Computed values

With r²SCAN+D3(BJ), we obtain for BaMg2Bi2 [P-3m1] an enthalpy of formation of -0.77 eV/atom.